First-principles data

[r2SCAN shifted to the HSE06 gap] Na3Ag(NO3)4 (R32, #155): n_∞ = 1.62, high-frequency dielectric constant ε_∞ = 2.61, optical constant n at 589 nm = 1.64, double refraction at long wavelengths = 0.314, birefringence value (Δn) at λ = 589 nm = 0.339, V_d = 33
[r2SCAN shifted to the HSE06 gap] RbK2CdH5 (I4/mcm, #140): n_∞ = 1.70, high-frequency dielectric constant ε_∞ = 2.89, optical constant n at 589 nm = 1.74, double refraction at long wavelengths = 0.025, birefringence value (Δn) at λ = 589 nm = 0.028, V_d = 22
[r2SCAN+rVV10 shifted to the HSE06 gap] LiGaThCl6 (P-31c): n_∞ = 1.82, high-frequency dielectric constant ε_∞ = 3.33, optical constant n at 589 nm = 1.87, double refraction at long wavelengths = 0.010, birefringence value (Δn) at λ = 589 nm = 0.008, V_d = 28
[r2SCAN+rVV10 shifted to the HSE06 gap] K2HgSe (Fm-3m): n_∞ = 2.43, high-frequency dielectric constant ε_∞ = 5.91, optical constant n at 589 nm = 2.80, E_onset (direct absorption, α = 1/μm) = 2.60 eV, calculated absorption edge offset above E_g = 0.11 eV, E_onset (direct absorption, α = 10/μm) = 2.89 eV
[r2SCAN+rVV10 shifted to the HSE06 gap] C7H6N2S2 (P21/c, #14): n_∞ = 2.00, high-frequency dielectric constant ε_∞ = 3.99, optical constant n at 589 nm = 2.10, double refraction at long wavelengths = 0.235, birefringence value (Δn) at λ = 589 nm = 0.296, V_d = 12
[r2SCAN+rVV10 shifted to the HSE06 gap] Sn4GeTe4Se (R3m, #160): n_∞ = 6.20, high-frequency dielectric constant ε_∞ = 38.4, optical constant n at 589 nm = 5.39, double refraction at long wavelengths = 0.285, birefringence value (Δn) at λ = 589 nm = 0.716, E_onset (direct absorption, α = 1/μm) = 0.53 eV
[r2SCAN+U shifted to the HSE06 gap] CoRhF6 (C2, #5): n_∞ = 2.34, high-frequency dielectric constant ε_∞ = 5.48, double refraction at long wavelengths = 0.484, birefringence value (Δn) at λ = 589 nm = 1.009, E_onset (direct absorption, α = 1/μm) = 1.13 eV, calculated absorption edge offset above E_g = 0.16 eV
[r2SCAN shifted to the HSE06 gap] La2SeF4 (R-3m, #166): n_∞ = 2.00, high-frequency dielectric constant ε_∞ = 3.98, optical constant n at 589 nm = 2.05, double refraction at long wavelengths = 0.010, birefringence value (Δn) at λ = 589 nm = 0.008, V_d = 24
[r2SCAN+U shifted to the HSE06 gap] FeV2O6 (C2/c): n_∞ = 2.24, high-frequency dielectric constant ε_∞ = 5.02, optical constant n at 589 nm = 2.31, double refraction at long wavelengths = 0.168, birefringence value (Δn) at λ = 589 nm = 0.169, E_onset (direct absorption, α = 1/μm) = 1.89 eV
[r2SCAN+U shifted to the HSE06 gap] Fr2RbVF6 (R-3m, #166): n_∞ = 1.54, high-frequency dielectric constant ε_∞ = 2.37, optical constant n at 589 nm = 1.55, V_d = 82, E_onset (direct absorption, α = 1/μm) = 7.28 eV, calculated absorption edge offset above E_g = 3.58 eV
[r2SCAN shifted to the HSE06 gap] SrGdF5 (C2/c): n_∞ = 1.51, high-frequency dielectric constant ε_∞ = 2.29, optical constant n at 589 nm = 1.52, double refraction at long wavelengths = 0.020, birefringence value (Δn) at λ = 589 nm = 0.020, V_d = 120
[r2SCAN+rVV10 shifted to the HSE06 gap] Pb4GeS5 (I4, #79): n_∞ = 3.77, high-frequency dielectric constant ε_∞ = 14.2, optical constant n at 589 nm = 4.63, double refraction at long wavelengths = 0.254, birefringence value (Δn) at λ = 589 nm = 0.447, E_onset (direct absorption, α = 1/μm) = 1.04 eV